Simulation summary

Nb8Mo6IrRu (Fmmm) | DFT (r2SCAN) | average nearest-neighbor distance around Ir (CN = 8) 2.784 Å